We ran MACE-MPA-0 (machine-learned potential) on rhombohedral HgSe3Te4Zn6 (space group R3m) and found that its bulk modulus is 46 GPa.
When Na2MnSnCl6 (space group R3) is calculated with PBEsol, the bulk modulus is 30 GPa.
When rhombohedral ordered Mg0.5Cd0.25Zn0.25O (space group R3m) is calculated with MACE-MPA-0 (machine-learned potential), the bulk modulus is 149 GPa.
When orthorhombic CoFe2Ga2Rh3 (space group Fmmm) is calculated with PBEsol, the bulk modulus is 214 GPa.
We ran PET-OMAD-S+D3(BJ) (machine-learned potential) on hexagonal As2Ba3Bi (space group P-62m) and found that its bulk modulus is 35 GPa.
When monoclinic Br2CaPbTe (space group P2/m) is calculated with rVV10, the bulk modulus is 23 GPa.
We ran MACE-MPA-0 (machine-learned potential) on tetragonal titanium orthosilicate (space group I41md) and found that its bulk modulus is 244 GPa.
When Ti4PdAg (space group Cmmm) is calculated with PBEsol, the bulk modulus is 140 GPa.
We ran PBEsol on trigonal Al3BP3Sb (space group P3m1) and found that its bulk modulus is 79 GPa.
When triclinic CsSiTe3 (space group P-1) is calculated with HISS+SOC, the bulk modulus is 10 GPa.
When tetragonal AuCuZr2 (space group I4/mmm) is calculated with PBEsol, the bulk modulus is 132 GPa.
We ran HISS on Ba2SrCaSb2 (space group P-4m2) and found that its bulk modulus is 27 GPa.